{"compound": "trigonal KSiBO4", "space_group": "P31c, #159", "system": "gap: HSE06, wavelength: 193, thickness: 500", "method": "PBE with spin-orbit coupling, by independent particles and with the shift to HSE06's gap, at 193 nm", "refractive index n at 193 nm with SOC (below the direct band gap)": 1.73, "optical birefringence at λ = 193 nm (spin-orbit interaction included, provided ħω is below the direct bandgap)": 0.001}